DFT results

Q: What does r2SCAN+rVV10 give for NaZn2InS4 (space group R-3m)?
A: The ρ$_{calc}$ is 4.09 g cm⁻³, the E$_{hull}$ (compound itself excluded from the hull) is 29 meV atom⁻¹ and the atomisation energy per atom is 3.45 eV atom⁻¹.

Task: estimate the r²SCAN result for PaMnSi$_2$ (space group #63).
Answer: ΔH$_f$ -0.53 eV atom⁻¹

Q: What does r2SCAN+rVV10 give for SrLaAsTe (space group #123)?
A: The ΔH$_f$ is -1.82 eV atom⁻¹.

Q: What does r²SCAN give for Ta9H7 (space group Imm2)?
A: The mean atomic volume is 11.2 Å³ per atom.

Q: What does PBE give for half-Heusler ScNiSb?
A: The ΔH$_f$ is -0.90 eV atom⁻¹.

Q: What does r2SCAN+D4 give for monogermane (space group #44)?
A: The ΔH$_f$ is 0.22 eV atom⁻¹.

Q: What does r²SCAN give for Re$_2$Ni$_3$Si (space group #194)?
A: The ΔH$_f$ is -0.27 eV atom⁻¹.

Task: estimate the r²SCAN result for CsAgF$_6$ (space group #148) (without spin polarization).
Answer: computed smallest valence-to-conduction band separation at the same k-point 2.16 eV

Task: estimate the r2SCAN+rVV10 result for pavonite (AgBi$_3$S$_5$).
Answer: ΔH$_f$ -0.40 eV atom⁻¹
Experimentally, AgBi3S5 (C2/m) has a formation enthalpy of -323.4 kJ/mol (298 K, EMF).

Task: estimate the r²SCAN result for GdPt2Ge2 (space group P21/c).
Answer: ΔH$_f$ -0.95 eV atom⁻¹

Q: What does r2SCAN+rVV10 give for Li2VF6 (space group P-31m)?
A: The ΔH$_f$ is -3.23 eV atom⁻¹.

Q: What does r2SCAN+rVV10 give for NH$_4$NbCl$_3$ (space group #11)?
A: The mean atomic volume is 14.1 Å³ per atom.